When the (116) B6V5 surface (space group I41/amd, tetragonal) is calculated with DFT (r2SCAN), the surface energy is 3.21 J/m². We ran r2SCAN+D4 on BSe (space group R3m, rhombohedral) and found that its volume is 16.4 A^3/atom. When HfSi2N4 (space group P-3m1) is calculated with hybrid DFT (HSE06), the theoretical VBM–CBM gap is 2.16 eV. We ran r2SCAN+rVV10 on CuIn2Se4V (space group C2, monoclinic) and found that its formation enthalpy is -0.51 eV per atom. We ran r2SCAN+rVV10 on the (100) AuCs surface (space group Fm-3m, cubic) and found that its VBM depth below vacuum is 4.63 eV. In experiments on AuCs (Pm-3m), the ionisation energy is 4 eV (photoemission threshold). We ran hybrid DFT (HSE06) on CaInPTe (space group P63mc, hexagonal) and found that its theoretical smallest valence-to-conduction band separation at the same k-point is 0.59 eV and its theoretical energy gap including spin-orbit interaction is 0.34 eV. We ran DFT (r2SCAN) on CdCu2S4Ti (space group I-4, tetragonal) and found that its magnetic moment per atom is 0.00 Bohr magnetons per atom. We ran r2SCAN+rVV10 on Be2S3SeZn2 (space group P21, monoclinic) and found that its modulus of elasticity in shear is 47 GPa and its E-modulus is 119 GPa.